Relaxed structures from a DFT study of interstitial B at the metastable form of the coincidence interface of Si-terminated NiSi2(111) with O-terminated α-quartz SiO2(0001)

They can include metastable forms and reference structures, such as a clean host or a free molecule. Learned potentials proposed many of the starting structures, and made any amorphous part.

A periodic cell (BNi37O48Si94), relaxed in r2SCAN with the first 33 atoms held:
180
Lattice="9.52 3.2978 0 -7.616 6.5957 0 -0.1649 -0.3403 27.5244" pbc="T T T"
Si -4.725 6.438 22.574
Si 0.007 7.894 22.567
Si -1.216 3.281 22.749
Si 3.422 4.505 22.912
O 3.299 1.285 23.177
O 0.062 6.481 23.345
O -1.65 4.631 23.546
O 7.673 2.518 23.643
O -0.281 2.346 23.702
O 2.869 5.795 23.733
O -5.008 5.403 23.787
O 3.897 3.492 24.135
Si -0.904 5.771 24.498
Si 3.814 1.872 24.638
Si 0.181 2.374 25.287
Si 2.185 5.782 25.254
Si 0.182 8.958 25.283
Si -5.48 5.61 25.359
Si 5.989 5.664 25.499
Ni -1.783 7.681 25.869
Ni 2.107 1.283 26.104
Ni 4.049 4.513 26.11
Ni 0.314 4.602 26.08
Ni -1.708 1.211 26.214
Ni 2.094 7.889 26.163
Ni -3.618 4.494 26.277
Si 0.221 0.179 26.719
Si 5.904 3.304 26.705
Si 3.986 6.716 26.737
Si 2.149 3.438 26.804
Si -1.619 3.474 26.782
Si -3.626 6.698 26.785
Si 0.19 6.78 26.765
Si -1.55 8.125 0.686
Si 2.293 1.582 0.823
Si 4.194 4.812 0.811
Si 0.422 4.878 0.812
Si -1.515 1.574 0.891
Si -3.374 4.893 0.929
Si 2.283 8.176 0.861
Ni 6.1 3.716 1.601
Ni 4.21 7.031 1.6
Ni 0.362 7.078 1.638
Ni 0.387 0.483 1.668
Ni -1.468 3.771 1.683
Ni 2.303 3.765 1.688
Ni -3.422 7.084 1.672
Si 6.12 5.937 2.348
Si 0.412 2.665 2.418
Si 4.199 2.662 2.397
Si -5.327 5.956 2.361
Si -1.513 5.98 2.399
Si 2.277 5.974 2.354
Si 0.386 9.259 2.377
Si 6.092 3.74 3.915
Si 4.19 7.049 3.919
Si 0.367 7.063 3.936
Si 0.38 0.47 3.968
Si -1.498 3.763 3.971
Si 2.299 3.752 3.968
Si -3.416 7.064 3.957
Ni 4.204 2.65 4.743
Ni 6.101 5.942 4.679
Ni -5.327 5.952 4.705
Ni -1.52 5.965 4.749
Ni 2.272 5.967 4.691
Ni 0.37 9.253 4.721
Ni 0.403 2.662 4.771
Si 4.182 4.855 5.434
Si -1.517 1.556 5.476
Si 2.306 1.55 5.516
Si -3.423 4.844 5.465
Si 0.383 4.869 5.506
Si -1.523 8.154 5.53
Si 2.282 8.158 5.462
Si 6.093 5.928 7.015
Si 2.263 5.95 7.026
Si 4.196 2.626 7.076
Si 0.401 2.655 7.093
Si -5.313 5.959 7.05
Si -1.535 5.97 7.082
Si 0.369 9.234 7.055
Ni 4.165 4.829 7.709
Ni -1.517 1.541 7.775
Ni 2.309 1.547 7.841
Ni -3.426 4.827 7.772
Ni 0.369 4.877 7.825
Ni 2.289 8.149 7.753
Ni -1.533 8.144 7.869
Si 4.185 7.016 8.483
Si 0.402 0.449 8.571
Si -1.529 3.742 8.563
Si 2.277 3.75 8.609
Si 6.076 3.76 8.573
Si 0.383 7.094 8.627
Si -3.42 7.016 8.669
Si -1.457 1.526 10.125
Si 4.159 4.759 10.064
Si 2.315 8.175 10.121
Si -3.446 4.795 10.18
Si 0.327 4.948 10.195
Si 2.408 1.599 10.339
Si -1.606 8.209 10.418
Ni 4.191 6.954 10.672
Ni 0.455 0.466 10.814
Ni -1.524 3.73 10.813
Ni 6.152 3.878 10.802
Ni 2.162 3.89 10.861
Ni -3.412 6.876 10.936
Ni 0.399 7.186 10.88
Ni 4.15 2.676 11.4
Si 0.416 2.646 11.592
Si 8.008 2.787 11.71
Si -5.365 5.855 11.688
Si -1.415 5.973 11.714
Si 6.113 5.993 11.706
Si 2.21 6.067 11.662
Ni 4.115 4.949 12.416
Si -1.369 3.05 13.085
Si 3.542 7.379 13.181
Si 3.721 2.93 13.544
B 5.107 6.28 13.606
Si 8.084 4.037 13.749
Si -0.923 5.214 13.926
O 2.321 3.046 14.408
O 4.615 1.896 14.471
O 2.712 7.731 14.539
O -0.104 0.322 14.606
O 0.56 5.055 14.619
O 6.862 3.982 14.861
O -1.816 6.111 14.928
O 5.565 6.29 14.863
Si 1.49 3.986 15.434
Si 2.076 8.869 15.471
Si -2.664 7.337 15.56
Si 6.291 5.182 15.786
O 0.681 8.277 16.011
O -4.012 6.658 16.129
O 2.551 4.812 16.343
O 0.554 3.037 16.377
O -2.067 2.755 16.465
O -6.478 5.928 16.701
O 5.195 4.58 16.78
O -1.806 7.971 16.781
Si -0.759 3.099 17.336
Si -5.005 6.18 17.302
Si -0.291 8.234 17.29
Si 3.724 4.616 17.446
O -0.824 4.592 17.936
O -4.502 4.809 18.025
O 7.415 3.041 18.084
O 3.52 3.199 18.167
O 0.205 7.026 18.243
O 2.486 0.752 18.393
O -0.792 2.017 18.525
O 3.679 5.84 18.485
Si -0.328 5.706 19.001
Si 4.282 7.183 19.147
Si 3.017 2.049 19.172
Si 7.919 4.088 19.207
O 3.057 8.031 19.746
O 0.898 5.123 19.896
O -1.625 6.125 19.858
O 1.747 2.609 19.987
O 6.605 4.544 20.038
O 4.268 1.614 20.096
O -0.537 0.139 20.198
O -4.207 3.479 20.327
Si 1.126 3.819 20.846
Si -2.446 7.095 20.845
Si 2.326 8.937 20.851
Si 5.88 5.491 21.135
O -0.352 3.498 21.403
O -3.434 6.088 21.656
O -6.079 6.448 21.698
O -1.37 7.95 21.718
O 1.36 7.96 21.697
O 4.64 4.767 21.891
O 2.149 4.014 22.069
O -2.593 2.585 22.292

A periodic cell (BNi37O48Si94), relaxed in r2SCAN with the first 33 atoms held:
180
Lattice="9.52 3.2978 0 -7.616 6.5957 0 -0.1649 -0.3403 27.5244" pbc="T T T"
Si -4.725 6.438 22.574
Si 0.007 7.894 22.567
Si -1.216 3.281 22.749
Si 3.422 4.505 22.912
O 3.299 1.285 23.177
O 0.062 6.481 23.345
O -1.65 4.631 23.546
O 7.673 2.518 23.643
O -0.281 2.346 23.702
O 2.869 5.795 23.733
O -5.008 5.403 23.787
O 3.897 3.492 24.135
Si -0.904 5.771 24.498
Si 3.814 1.872 24.638
Si 0.181 2.374 25.287
Si 2.185 5.782 25.254
Si 0.182 8.958 25.283
Si -5.48 5.61 25.359
Si 5.989 5.664 25.499
Ni -1.783 7.681 25.869
Ni 2.107 1.283 26.104
Ni 4.049 4.513 26.11
Ni 0.314 4.602 26.08
Ni -1.708 1.211 26.214
Ni 2.094 7.889 26.163
Ni -3.618 4.494 26.277
Si 0.221 0.179 26.719
Si 5.904 3.304 26.705
Si 3.986 6.716 26.737
Si 2.149 3.438 26.804
Si -1.619 3.474 26.782
Si -3.626 6.698 26.785
Si 0.19 6.78 26.765
Si -1.551 8.12 0.69
Si 2.293 1.579 0.825
Si 4.196 4.806 0.813
Si 0.423 4.871 0.815
Si -1.516 1.568 0.892
Si -3.375 4.89 0.931
Si 2.281 8.171 0.863
Ni 6.102 3.709 1.607
Ni 4.209 7.026 1.599
Ni 0.36 7.07 1.645
Ni 0.387 0.478 1.669
Ni -1.47 3.764 1.684
Ni 2.305 3.76 1.695
Ni -3.424 7.08 1.68
Si 6.118 5.931 2.35
Si 0.411 2.66 2.42
Si 4.2 2.656 2.408
Si -5.329 5.949 2.365
Si -1.516 5.973 2.405
Si 2.278 5.969 2.361
Si 0.389 9.252 2.383
Si 6.097 3.727 3.923
Si 0.365 7.05 3.946
Si 4.188 7.038 3.92
Si 0.383 0.461 3.97
Si 2.303 3.744 3.977
Si -1.501 3.752 3.973
Si -3.421 7.055 3.966
Ni -5.331 5.936 4.711
Ni 6.098 5.93 4.68
Ni 2.273 5.959 4.702
Ni 0.38 9.239 4.729
Ni 4.209 2.643 4.76
Ni 0.403 2.656 4.772
Ni -1.529 5.949 4.756
Si -1.518 1.547 5.472
Si 2.304 1.536 5.513
Si -3.431 4.828 5.477
Si 0.382 4.863 5.513
Si 4.182 4.851 5.45
Si -1.515 8.14 5.535
Si 2.285 8.143 5.491
Si 2.265 5.949 7.044
Si 6.087 5.917 7.02
Si 0.399 2.646 7.092
Si 4.202 2.614 7.091
Si -5.323 5.937 7.058
Si -1.543 5.953 7.089
Si 0.381 9.218 7.067
Ni 4.165 4.828 7.73
Ni -1.52 1.533 7.763
Ni 2.305 1.526 7.831
Ni -3.445 4.805 7.788
Ni 0.369 4.876 7.829
Ni 2.292 8.133 7.801
Ni -1.514 8.128 7.869
Si 0.395 0.442 8.576
Si -1.528 3.732 8.555
Si 2.27 3.729 8.597
Si 6.085 3.744 8.576
Si -3.414 7.006 8.64
Si 4.175 7.003 8.573
Si 0.388 7.084 8.684
Si -1.462 1.516 10.113
Si 4.15 4.745 10.058
Si -3.471 4.774 10.187
Si 0.342 4.935 10.203
Si 2.313 8.174 10.205
Si 2.403 1.554 10.324
Si -1.561 8.195 10.422
Ni 0.431 0.474 10.813
Ni -1.529 3.726 10.797
Ni 2.153 3.823 10.839
Ni 6.152 3.864 10.804
Ni 4.15 6.963 10.801
Ni -3.377 6.862 10.886
Ni 0.431 7.162 10.958
Ni 4.156 2.618 11.365
Si 0.385 2.627 11.607
Si -5.335 5.934 11.676
Si -1.419 5.959 11.711
Si 2.216 5.972 11.721
Si 6.107 5.969 11.663
Si 8.016 2.802 11.775
Ni 4.07 4.848 12.352
Si -1.452 3.112 13.068
B -5.716 4.898 13.364
Si 3.705 2.925 13.527
Si 4.764 6.486 13.603
Si 7.945 4.151 13.783
Si -0.908 5.232 13.915
O 2.736 8.29 14.184
O 4.608 1.887 14.44
O 2.298 2.995 14.393
O 0.578 5.045 14.598
O -0.304 0.618 14.801
O 6.649 4.108 14.807
O -1.785 6.128 14.927
O 5.266 6.382 15.145
Si 1.505 3.972 15.417
Si 2.062 9.091 15.415
Si -2.628 7.361 15.546
Si 6.177 5.255 15.857
O 0.776 8.269 15.935
O -3.948 6.681 16.174
O 2.611 4.787 16.289
O -2.075 2.784 16.399
O 0.559 3.075 16.396
O -6.427 5.982 16.619
O -1.733 8.027 16.718
O 5.242 4.556 16.954
Si -0.21 8.227 17.224
Si -0.788 3.12 17.307
Si -4.979 6.181 17.3
Si 3.709 4.602 17.474
O -0.88 4.606 17.922
O 7.514 3.015 18.047
O -4.532 4.782 18.001
O 3.449 3.185 18.174
O 0.244 6.991 18.16
O 2.482 0.718 18.425
O -0.832 2.04 18.497
O 3.597 5.841 18.493
Si -0.33 5.714 18.965
Si 4.258 7.167 19.138
Si 2.987 2.033 19.192
Si 7.931 4.084 19.186
O -1.606 6.186 19.83
O 3.062 8.042 19.754
O 0.886 5.107 19.859
O 1.715 2.58 20.009
O 6.605 4.5 20.027
O 4.256 1.633 20.108
O -0.511 0.172 20.187
O -4.207 3.441 20.29
Si 1.118 3.824 20.838
Si -2.447 7.112 20.843
Si 2.326 8.953 20.85
Si 5.886 5.465 21.117
O -0.356 3.522 21.408
O -3.437 6.092 21.642
O -6.083 6.453 21.709
O -1.38 7.955 21.734
O 1.346 7.974 21.679
O 4.648 4.76 21.896
O 2.153 4.035 22.049
O -2.585 2.581 22.266

A periodic cell (BNi37O48Si94), relaxed in r2SCAN with the first 33 atoms held:
180
Lattice="9.52 3.2978 0 -7.616 6.5957 0 -0.1649 -0.3403 27.5244" pbc="T T T"
Si -4.725 6.438 22.574
Si 0.007 7.894 22.567
Si -1.216 3.281 22.749
Si 3.422 4.505 22.912
O 3.299 1.285 23.177
O 0.062 6.481 23.345
O -1.65 4.631 23.546
O 7.673 2.518 23.643
O -0.281 2.346 23.702
O 2.869 5.795 23.733
O -5.008 5.403 23.787
O 3.897 3.492 24.135
Si -0.904 5.771 24.498
Si 3.814 1.872 24.638
Si 0.181 2.374 25.287
Si 2.185 5.782 25.254
Si 0.182 8.958 25.283
Si -5.48 5.61 25.359
Si 5.989 5.664 25.499
Ni -1.783 7.681 25.869
Ni 2.107 1.283 26.104
Ni 4.049 4.513 26.11
Ni 0.314 4.602 26.08
Ni -1.708 1.211 26.214
Ni 2.094 7.889 26.163
Ni -3.618 4.494 26.277
Si 0.221 0.179 26.719
Si 5.904 3.304 26.705
Si 3.986 6.716 26.737
Si 2.149 3.438 26.804
Si -1.619 3.474 26.782
Si -3.626 6.698 26.785
Si 0.19 6.78 26.765
Si -1.535 8.135 0.685
Si 2.31 1.594 0.823
Si 4.213 4.82 0.811
Si 0.44 4.887 0.813
Si -1.497 1.587 0.89
Si -3.356 4.907 0.93
Si 2.303 8.186 0.862
Ni 6.121 3.726 1.597
Ni 4.232 7.042 1.6
Ni 0.383 7.09 1.634
Ni 0.406 0.496 1.662
Ni -1.449 3.785 1.681
Ni 2.325 3.777 1.689
Ni -3.403 7.101 1.671
Si 6.143 5.947 2.344
Si 0.434 2.68 2.411
Si 4.223 2.677 2.4
Si -5.306 5.97 2.354
Si -1.492 5.996 2.394
Si 2.299 5.988 2.35
Si 0.409 9.272 2.372
Si 6.13 3.757 3.911
Si 0.409 7.087 3.933
Si 4.231 7.068 3.921
Si 0.418 0.493 3.963
Si -1.462 3.788 3.97
Si 2.339 3.775 3.97
Si -3.381 7.089 3.955
Ni 4.244 2.674 4.746
Ni -5.289 5.972 4.692
Ni -1.48 5.996 4.737
Ni 2.314 5.992 4.686
Ni 6.144 5.957 4.672
Ni 0.412 9.276 4.714
Ni 0.441 2.69 4.761
Si -3.381 4.866 5.443
Si 4.223 4.881 5.437
Si -1.471 1.578 5.473
Si 2.345 1.573 5.507
Si 0.424 4.898 5.498
Si -1.476 8.185 5.531
Si 2.322 8.184 5.46
Si -5.265 5.991 7.039
Si 2.319 5.989 7.026
Si 6.157 5.952 7.009
Si 0.455 2.69 7.083
Si 4.251 2.665 7.078
Si -1.475 6.017 7.068
Si 0.426 9.269 7.054
Ni -3.363 4.861 7.729
Ni 4.224 4.87 7.711
Ni -1.446 1.568 7.772
Ni 2.36 1.578 7.827
Ni 0.425 4.918 7.813
Ni 2.341 8.188 7.752
Ni -1.467 8.196 7.875
Si -1.468 3.776 8.539
Si 4.242 7.06 8.487
Si 0.472 0.479 8.599
Si 2.336 3.781 8.588
Si 6.135 3.811 8.598
Si -3.356 7.059 8.629
Si 0.44 7.136 8.638
Si -1.367 1.549 10.117
Si -3.371 4.84 10.091
Si 4.186 4.795 10.073
Si 2.35 8.219 10.139
Si 0.362 4.998 10.181
Si 2.477 1.634 10.331
Si -1.549 8.324 10.445
Ni 4.185 7.008 10.685
Ni -1.482 3.755 10.791
Ni 2.18 3.903 10.827
Ni 6.191 4.019 10.832
Ni 0.549 0.464 10.856
Ni -3.33 6.932 10.88
Ni 0.441 7.254 10.901
Ni 4.198 2.757 11.418
Si 0.452 2.659 11.578
Si 2.213 6.071 11.625
Si 8.036 2.862 11.72
Si -5.221 5.876 11.686
Si -1.368 6.008 11.696
Si -3.354 2.841 11.835
Ni 4.021 5.095 12.466
B -4.757 4.054 12.588
Si -1.287 3.075 13.098
Si 3.646 2.989 13.542
Si 8.002 4.085 13.776
Si -0.909 5.246 13.918
Si 3.893 6.71 14.15
O 2.21 3.03 14.367
O 4.537 1.945 14.476
O -0.244 0.207 14.636
O 0.55 5.116 14.681
O 2.631 7.556 14.717
O 6.682 4.216 14.768
O -1.86 6.145 14.864
O 4.931 6.355 15.34
Si 1.433 3.966 15.445
Si -2.762 7.326 15.508
Si 1.975 8.789 15.541
Si 6.066 5.301 15.817
O -4.122 6.605 16.001
O 0.543 8.318 16.091
O -2.237 2.94 16.323
O 0.426 3.052 16.349
O 2.582 4.679 16.348
O -6.548 5.895 16.733
O -1.951 7.894 16.794
O 5.26 4.443 16.926
Si -0.92 2.949 17.265
Si -5.054 6.206 17.256
Si -0.427 8.013 17.334
Si 3.74 4.606 17.495
O 0.089 6.616 17.958
O -1.018 1.586 18.114
O -4.491 4.908 18.061
O -0.97 4.215 18.248
O 2.471 0.858 18.254
O 3.49 3.306 18.381
O 3.662 5.949 18.371
O 7.261 2.572 18.452
Si -0.371 5.499 19.02
Si 4.27 7.236 19.126
Si 2.988 2.032 19.208
Si 7.814 3.893 19.194
O 3.033 8.07 19.73
O 0.94 5.052 19.876
O -1.566 6.114 19.901
O 1.69 2.491 20.05
O 6.576 4.539 20.014
O 4.234 1.52 20.092
O -0.529 0.222 20.216
O -4.24 3.471 20.302
Si 2.311 8.977 20.845
Si 1.135 3.767 20.859
Si -2.435 7.062 20.865
Si 5.87 5.494 21.116
O -0.355 3.509 21.409
O -3.424 6.057 21.681
O -6.077 6.453 21.698
O -1.388 7.95 21.739
O 1.339 7.985 21.67
O 4.638 4.776 21.893
O 2.162 3.988 22.07
O -2.593 2.595 22.264

A periodic cell (Ni37O48Si94), relaxed in r2SCAN with the first 33 atoms held:
179
Lattice="9.52 3.2978 0 -7.616 6.5957 0 -0.1649 -0.3403 27.5244" pbc="T T T"
Si -4.725 6.438 22.574
Si 0.007 7.894 22.567
Si -1.216 3.281 22.749
Si 3.422 4.505 22.912
O 3.299 1.285 23.177
O 0.062 6.481 23.345
O -1.65 4.631 23.546
O 7.673 2.518 23.643
O -0.281 2.346 23.702
O 2.869 5.795 23.733
O -5.008 5.403 23.787
O 3.897 3.492 24.135
Si -0.904 5.771 24.498
Si 3.814 1.872 24.638
Si 0.181 2.374 25.287
Si 2.185 5.782 25.254
Si 0.182 8.958 25.283
Si -5.48 5.61 25.359
Si 5.989 5.664 25.499
Ni -1.783 7.681 25.869
Ni 2.107 1.283 26.104
Ni 4.049 4.513 26.11
Ni 0.314 4.602 26.08
Ni -1.708 1.211 26.214
Ni 2.094 7.889 26.163
Ni -3.618 4.494 26.277
Si 0.221 0.179 26.719
Si 5.904 3.304 26.705
Si 3.986 6.716 26.737
Si 2.149 3.438 26.804
Si -1.619 3.474 26.782
Si -3.626 6.698 26.785
Si 0.19 6.78 26.765
Si -1.537 8.102 0.694
Si 2.312 1.561 0.83
Si 0.437 4.847 0.819
Si 4.216 4.783 0.817
Si -1.499 1.539 0.896
Si -3.356 4.869 0.935
Si 2.299 8.139 0.869
Ni 6.124 3.681 1.623
Ni 4.234 6.999 1.607
Ni 0.41 0.446 1.665
Ni -1.453 3.734 1.685
Ni 2.326 3.737 1.703
Ni 0.378 7.04 1.655
Ni -3.406 7.06 1.691
Si 0.432 2.628 2.417
Si 4.221 2.633 2.429
Si -5.306 5.917 2.378
Si -1.499 5.94 2.414
Si 2.303 5.944 2.374
Si 6.14 5.9 2.37
Si 0.416 9.22 2.397
Si 6.137 3.679 3.946
Si 4.23 6.993 3.934
Si 0.418 0.409 3.973
Si -1.472 3.701 3.979
Si 2.335 3.71 3.991
Si -3.393 7.023 3.981
Si 0.395 6.998 3.959
Ni -5.295 5.889 4.726
Ni 2.316 5.924 4.722
Ni 6.137 5.877 4.713
Ni 0.437 2.599 4.763
Ni 4.239 2.615 4.792
Ni -1.51 5.893 4.766
Ni 0.43 9.18 4.753
Si -1.473 1.487 5.493
Si 2.338 1.484 5.531
Si -3.405 4.771 5.519
Si 0.421 4.809 5.493
Si 4.218 4.814 5.506
Si -1.48 8.087 5.539
Si 2.338 8.092 5.548
Si 0.449 2.572 7.084
Si 4.246 2.575 7.118
Si 6.141 5.847 7.055
Si -5.274 5.868 7.082
Si -1.511 5.872 7.094
Si 2.324 5.894 7.069
Si 0.445 9.137 7.095
Ni -1.452 1.444 7.795
Ni 2.355 1.463 7.849
Ni 0.421 4.799 7.789
Ni 4.215 4.794 7.821
Ni -3.412 4.725 7.855
Ni -1.473 8.052 7.865
Ni 2.366 8.062 7.896
Si -1.467 3.651 8.531
Si 2.321 3.661 8.607
Si 6.133 3.665 8.572
Si 0.477 0.373 8.656
Si -3.37 6.935 8.655
Si 0.429 6.987 8.654
Si 4.235 6.931 8.758
Si -1.423 1.409 10.133
Si 0.383 4.836 10.14
Si 4.218 4.677 10.177
Si 2.456 1.483 10.319
Si -3.378 4.648 10.254
Si 2.374 8.054 10.288
Si -1.572 8.067 10.36
Ni -1.422 3.595 10.75
Ni 2.204 3.744 10.846
Ni 6.198 3.713 10.788
Ni 0.515 0.351 10.948
Ni -3.352 6.773 10.905
Ni 0.44 7.016 10.923
Ni 4.242 6.919 11.144
Ni 4.189 2.555 11.451
Si 0.441 2.577 11.597
Si -1.399 5.785 11.665
Si 2.181 5.834 11.706
Si 6.233 5.791 11.711
Si 0.364 9.172 11.69
Si -5.207 5.823 11.76
Ni 4.06 4.845 12.497
Si -0.333 0.73 13.066
Si -1.784 2.585 13.504
Si 3.711 2.908 13.644
Si 4.022 6.724 13.674
Si -1.048 4.924 13.848
O 0.331 0.194 14.449
O 4.673 1.84 14.446
O 0.51 4.855 14.396
O 2.762 7.52 14.361
O 2.308 2.885 14.535
O -4.327 3.653 14.82
O 7.008 5.044 14.759
O -1.8 6 14.811
Si 2.264 8.727 15.334
Si 1.344 3.874 15.4
Si -2.568 7.249 15.493
Si 6.026 5.875 15.732
O 0.804 8.344 15.895
O -3.897 6.623 16.143
O 0.217 3.028 16.238
O 2.308 4.747 16.386
O 4.997 4.865 16.46
O -6.317 5.731 16.6
O -2.477 3.381 16.7
O -1.646 7.88 16.662
Si -0.165 8.248 17.187
Si -0.982 3.276 17.331
Si 3.635 4.699 17.335
Si -4.932 6.195 17.288
O 7.402 3.052 17.987
O -0.656 4.688 18.005
O 3.657 3.271 18.088
O -4.437 4.912 18.151
O 0.361 7.101 18.206
O 2.454 0.875 18.252
O -1.024 2.097 18.419
O 3.635 5.933 18.371
Si -0.238 5.848 19.033
Si 3.027 2.144 19.074
Si 7.894 4.079 19.132
Si 4.305 7.189 19.146
O 1.75 2.781 19.835
O -1.591 6.294 19.789
O 3.1 7.997 19.819
O -0.429 0.177 20.011
O 0.91 5.287 20.037
O 4.206 1.655 20.071
O 6.625 4.405 20.091
O -4.167 3.372 20.259
Si 1.131 3.886 20.84
Si -2.47 7.161 20.824
Si 2.332 8.983 20.818
Si 5.903 5.421 21.126
O -0.335 3.503 21.402
O -3.451 6.113 21.609
O 1.305 8.047 21.64
O -6.099 6.482 21.714
O -1.408 7.966 21.761
O 4.647 4.753 21.902
O 2.164 3.978 22.068
O -2.58 2.573 22.273
